Computed values

## clean (0001) surface of ruthenium, reaction Hf(NMe2)4 → C8H23HfN4* + H* (by C-H scission; Hf(NMe2)4 = tetrakis(dimethylamido)hafnium) at a full inhibitor layer of 1,3-diisopropylimidazol-2-ylidene (bound by IiPr → C9H15N2* + ½ H2; 1.9 per nm²), less one molecule per cell,, simulation cell cross-section 1.57 nm²
r²SCAN+rVV10 results
transition-state Bader charge of the reacting Ru atom: 0.06 e
transition-state Bader charge of the reacting C atom: 0.23 e
transition-state Bader charge of the reacting H atom: -0.04 e